DFT results

Calculations on rhombohedral VMgI4 [R-3m] ([11-20] axis strained uniaxially by +3.6%) with PET-OMat-S+D3(BJ) (machine-learned potential) yield a total energy per atom referenced to zero strain of 6.234 meV per atom and an axial stress under uniaxial loading (tensile positive) of 1.666 GPa.
With MACE-MPA-0 (machine-learned potential), we obtain for TlSbTeO6 [P312] (+1% biaxial strain in the (0001) plane) a total energy per atom referenced to zero strain of 2.365 meV per atom and a mean biaxial stress (tension positive) of 2.170 GPa.
Calculations on zinc-blende ZnS [F-43m] (-3% axial strain along [001] at fixed cross-section) with DFT-r2SCAN yield a total energy per atom referenced to zero strain of 6.427 meV per atom and an axial stress under uniaxial loading (tensile positive) of -3.364 GPa.
With PET-OMat-S (machine-learned potential), we obtain for rock-salt SrO [Fm-3m] (+1.6% biaxial strain parallel to (001)) a total energy per atom referenced to zero strain of 4.637 meV per atom and a mean biaxial stress (tension positive) of 2.538 GPa.
With Stillinger-Weber (force field), we obtain for orthorhombic Zn2CdS2Se [C222] (+1% biaxial strain parallel to (001)) (remark: doubtful: it relaxed to a cell whose proportions differ from the given one's by over 8%) a total energy per atom referenced to zero strain of 1.627 meV per atom and a mean biaxial stress (tension positive) of 1.200 GPa.
With MACE-MPA-0 (machine-learned potential), we obtain for ε1-Cu3Ge (-1.5% axial strain along [001] at fixed cross-section) a total energy per atom referenced to zero strain of 1.721 meV per atom and an axial stress under uniaxial loading (tensile positive) of -2.944 GPa.
Calculations on ZnSe ([110] axis strained uniaxially by +0.75%) with mBEEF yield a total energy per atom referenced to zero strain of -1.299 meV per atom and an axial stress under uniaxial loading (tensile positive) of 0.050 GPa.
Calculations on rhombohedral Au3RbSi [R3m] (+1.5% biaxial strain parallel to (11-20)) with optB88-vdW yield a total energy per atom referenced to zero strain of 2.638 meV per atom and a mean biaxial stress (tension positive) of 1.151 GPa.
With r2SCAN+D3(BJ)-ATM, we obtain for rhombohedral Sb [R-3m] (+1% biaxial strain in the (11-20) plane) a total energy per atom referenced to zero strain of 1.359 meV per atom and a mean biaxial stress (tension positive) of 0.707 GPa.
Calculations on rhombohedral MgCN2 [R-3m] ([0001] axis strained uniaxially by -1%) with DFT-PBEsol yield a total energy per atom referenced to zero strain of 1.236 meV per atom and an axial stress under uniaxial loading (tensile positive) of -3.410 GPa.
Calculations on MgCaO2 [R-3m] (-2.4% biaxial strain in the (0001) plane) with r2SCAN+D3(BJ) yield a total energy per atom referenced to zero strain of 13.08 meV per atom and a mean biaxial stress (tension positive) of -8.005 GPa.
Calculations on orthorhombic BiLi2Rb4Sb [Amm2] ([001] axis strained uniaxially by -3%) with rev-vdW-DF2 yield a total energy per atom referenced to zero strain of 1.915 meV per atom and an axial stress under uniaxial loading (tensile positive) of -0.491 GPa.
Calculations on orthorhombic Ga2BN2P [Imm2] (+2% axial strain along [001] at fixed cross-section) with N12 yield a total energy per atom referenced to zero strain of 4.179 meV per atom and an axial stress under uniaxial loading (tensile positive) of 6.067 GPa.
With r2SCAN+D3(BJ), we obtain for antifluorite Li2O (+4.5% shear deformation between [001] and [110]) a total energy per atom referenced to zero strain of 3.408 meV per atom and a tangential stress of 3.132 GPa.
With AM05, we obtain for monoclinic Ta2O5 [C2/m] (+1% biaxial strain parallel to (100)) a total energy per atom referenced to zero strain of 1.568 meV per atom and a mean biaxial stress (tension positive) of 1.390 GPa.
With rSCAN, we obtain for rock-salt PbSe (-3.6% axial strain along [111] at fixed cross-section) a total energy per atom referenced to zero strain of 9.370 meV per atom and an axial stress under uniaxial loading (tensile positive) of -2.849 GPa.
Calculations on hexagonal Ca2NI [P63/mmc] (+3% equibiaxial strain in (10-10), other strain components zero) with mBEEF yield a total energy per atom referenced to zero strain of 13.90 meV per atom and a mean biaxial stress (tension positive) of 3.020 GPa.
Calculations on IrIn6 [P4/mmm] (-3% biaxial strain in the (001) plane, other dimensions held) with DFT-PBEsol (remark: doubtful: two programs disagree under PBEsol) yield a total energy per atom referenced to zero strain of 20.37 meV per atom.
Calculations on Ti3Pd5 [P4/mmm] (+3% biaxial strain in the (001) plane, other dimensions held) with MEAM (force field) yield a total energy per atom referenced to zero strain of 26.72 meV per atom and a mean biaxial stress (tension positive) of 8.701 GPa.
With DFT-PBEsol, we obtain for chalcopyrite AlAgSe2 ([001] axis strained uniaxially by +1%) a total energy per atom referenced to zero strain of 0.227 meV per atom and an axial stress under uniaxial loading (tensile positive) of 0.307 GPa.
With CHGNet 0.3.0 (machine-learned potential), we obtain for monoclinic In3AuBa2 [Cm] (+3% equibiaxial strain in (001), other strain components zero) a total energy per atom referenced to zero strain of 8.598 meV per atom and a mean biaxial stress (tension positive) of 1.360 GPa.
Calculations on wurtzite GaP (-0.75% biaxial strain parallel to (10-10)) with GFN1-xTB (tight binding) yield a total energy per atom referenced to zero strain of 1.150 meV per atom and a mean biaxial stress (tension positive) of -1.102 GPa.
With DFT-PBEsol, we obtain for tetragonal PbTiO3 [P4mm] (+0.75% uniaxial strain along [110]) a total energy per atom referenced to zero strain of 0.363 meV per atom and an axial stress under uniaxial loading (tensile positive) of 1.134 GPa.
Calculations on tetragonal MgSO4 [I-4] ([001] axis strained uniaxially by +0.5%) with DFT-r2SCAN yield a total energy per atom referenced to zero strain of 0.001 meV per atom and an axial stress under uniaxial loading (tensile positive) of 0.084 GPa.